r²SCAN+rVV10 predicts that Ge1 Se3 Te3 Y8 in No. 166 has a bulk modulus of 66 GPa.

r²SCAN+rVV10 gives C16H15FN4O in P-1 a N 2p electron count per atom (filled states) of 3.6, a centroid of the occupied N 2p PDOS (E_VBM = 0) of -4.95 eV, a F 2p electron count per atom (filled states) of 5.2 and a centroid of the occupied F 2p PDOS (E_VBM = 0) of -6.51 eV.